First-principles data

ωB97X-D3(BJ) gives gaseous CoCp(NCMe)⁻ (doublet, anion of: (acetonitrile)(cyclopentadienyl)cobalt) a Hirshfeld partial charge on cobalt of 0.01 e, a Hirshfeld charge of the cyclopentadienyl ligand of -0.49 e, a Hirshfeld fragment charge, MeCN of -0.51 e, a spin population (Hirshfeld) of the cobalt atom of 1.13, a Hirshfeld ρ$_{spin}$(Cp) of 0.05 and a Hirshfeld spin population on the MeCN ligand of -0.18.
ωB97X-D3(BJ) gives gaseous CoCp(CO)(SMe2)⁻ (doublet, in loosely held pieces, anion of: carbonyl(cyclopentadienyl)(dimethyl sulfide)cobalt) a Hirshfeld partial charge on cobalt of -0.07 e and a spin population (Hirshfeld) of the cobalt atom of 1.31.